Calculated properties

formula  space group  method  remark  energy of formation [eV per atom]
AlGeTe3  No. 162  SCAN  doubtful: it includes the strain energy of another functional's geometry  -0.27
TaMo2  No. 63  OFR2  -  -0.16
Cd3SnSe2Te2  No. 42  HSE06 hybrid DFT  -  -0.44
Mo3AsP2  No. 187  r2SCAN+SOC  -  -0.56
MgNbRuNi  F-43m  HSE06 hybrid DFT  doubtful: it includes the strain energy of another functional's geometry  -0.23
Hg3Zn2Se5  R3m  PET-MAD-S 1.6 (machine-learned potential)  -  -0.47
NaLiCoSnO4  No. 10  r2SCAN meta-GGA  -  -1.72
MgAg6Al  No. 123  rev-vdW-DF2  -  -0.12
CaMgSbH  P4/nmm  PET-OMAD-S (machine-learned potential)  -  -0.67
Mg2Hf2Zr  No. 139  HSE06 hybrid DFT  -  0.04
ordered Cd0.5Hg0.25Zn0.25Se  No. 115  AM05  doubtful: it includes the strain energy of another functional's geometry  -0.50
Sn2PbC  No. 122  DFT (PBEsol)  -  0.67